We ran DFT-r2SCAN on Fe₂SbO₆ (P2₁, no. 4) and found that its volume is 10.7 Å³/atom.
We ran DFT-HSE06 on AcRh (Fm3̄m, no. 225) and found that its calculated band gap is 0.00 eV.
When Rb2Te3 (Pmmn) is calculated with DFT-r2SCAN, the density is 4.50 g/cm³, the energy above competing phases is 7 meV/atom and the cohesive energy is 2.53 eV/atom.
When AgBiP₂Se₆ (R3, no. 146) is calculated with optB86b-vdW, the density is 5.56 g/cm³.